{"compound": "monoclinic CuGa₅Te₈", "space_group": "C2", "system": "neutral V_Te (site 3 of 4), 42-atom supercell, elemental reference states", "method": "optB88-vdW", "remark": "doubtful: it includes the strain energy of another functional's geometry", "formation enthalpy [eV]": 1.7}
{"compound": "CaLa4N4", "space_group": "I4/m", "method": "GGA-PBEsol", "DOS within ~0.2 eV of EF [states/eV per atom]": 0.574}
{"compound": "Ti₂Nb", "system": "thin (001)-oriented layer, ~13 Å thick, outermost Ti replaced by Ta", "method": "r²SCAN", "theoretical band gap [eV]": 0.0}
{"compound": "tetragonal ZnInAlTe₄", "space_group": "I-4", "system": "Pb_Al, site fraction 1/5", "method": "GAM", "net spin magnetization integrated over the cell [μ_B]": 0.997, "largest atomic spin magnetic moment [μ_B]": 0.100}